We ran PBEsol ΔSCF on r2SCAN+rVV10 geometries on a Si atom (in Cl4H2NSi2; bonded to 3 Cl and Si) of the adsorbed product of the step N-Si(SiCl3)Cl2* + NH3 → N-Si(SiCl3)Cl(NH2)* + HCl (earlier: Si2Cl6 binds at N-H and loses Cl as HCl; SiCl3 = trichlorosilyl) on (0001) face of beta-Si₃N₄ bearing 6.0 NH₂ and 6.0 NH species per square nanometre (coverage 0.67 per nm²) (remark: its lab check passed, but had no case like this; the product may have lower forms) and found that its Si 2p3/2 core-level binding energy (CLBE, from the surface's pre-adsorption vacuum level, aligned to one measured peak) is 106.80 eV and its Si 2p3/2 CLS relative to the substrate component is 2.25 eV.

We ran HSE06 ΔSCF on r2SCAN+rVV10 geometries on a surface Si atom (bonded to O and 2 C, and to O of the adsorbate; 1.3 Å below the adsorbate-free surface's top heavy atom) beside reacted acetic acid (turned into C3H7O2 (with CH3 from the slab, on Si)) on amorphous SiO2 with 2.1 OSiMe3 and 2.1 OH per nm² (coverage 0.69 per nm²) (remark: its lab check passed, but had no case like this; one small patch, and a learned potential made the glass; the surface is metastable, as it has a lower form; other products may be lower) and found that its Si 2p3/2 core-level binding energy (CLBE, from the surface's pre-adsorption vacuum level, aligned to one measured peak) is 106.22 eV and its Si 2p3/2 CLS relative to the substrate component is -2.20 eV.

When a surface Si atom (bonded to 2 Si, and to 2 O of the adsorbate; 0.7 Å above the adsorbate-free surface's top heavy atom) beside reacted H2O2 (split into 2 × OH (on Si)) on Si(111) slab with every first-layer Si singly terminated by H (coverage 0.87 per nm²) is calculated with PBEsol ΔSCF on r2SCAN+rVV10 geometries (remark: other products may be lower), the Si 2p3/2 core-level binding energy (CLBE, from the surface's pre-adsorption vacuum level, aligned to one measured peak) is 105.50 eV and the Si 2p3/2 CLS relative to the substrate component is 1.37 eV.

We ran r2SCAN ΔSCF on r2SCAN+rVV10 geometries on a surface Si atom (bonded to 3 Co and 2 Si, and to O of the adsorbate; level with the adsorbate-free surface's top heavy atom) beside reacted CF3COOH (split into OH (on Co and Si) and C2F3O (on Co and Si)) on adsorbate-free CoSi₂(111) cut to expose an intact Si-Co-Si sandwich layer (coverage 0.91 per nm²) (remark: its lab check passed, but had no case like this; other products may be lower) and found that its Si 2p3/2 BE (vs. E_F, one-point calibration to experiment) is 99.79 eV, its Si 2p3/2 CLS relative to the substrate component is 0.40 eV, its Si 2p3/2 CLS in the initial-state approximation, relative to the substrate peak is 0.32 eV and its final-state contribution to the Si 2p3/2 core-level shift relative to the substrate peak is 0.08 eV.

We ran r2SCAN ΔSCF on r2SCAN+rVV10 geometries on a surface Si atom (bonded to 4 Ni, and to O and Ru of the adsorbate; 0.2 Å above the adsorbate-free surface's top heavy atom) beside reacted RuO4 (split into O3Ru (on Ni and Si) and O (on Si)) on bare NiSi(010), in the setting Pnma, whose b is the shortest axis (coverage 0.89 per nm²) (remark: its lab check passed, but had no case like this; the thin slab distorts; the surface is metastable, as it has a lower form; other products may be lower) and found that its Si 2p3/2 BE (vs. E_F, one-point calibration to experiment) is 99.64 eV, its Si 2p3/2 CLS relative to the substrate component is 0.08 eV, its Si 2p3/2 CLS in the initial-state approximation, relative to the substrate peak is -0.33 eV and its final-state contribution to the Si 2p3/2 core-level shift relative to the substrate peak is 0.41 eV.